Crystal, Space group, Method, Bulk modulus [GPa]
beta-KSiH3, Pnma, r2SCAN, 14
MnCrVS3, P6322, r2SCAN+rVV10, 92
Co3Pd5, "P4/mmm, No. 123", r2SCAN, 181
Zr2N2Te, "P-3m1, No. 164", r2SCAN+rVV10, 144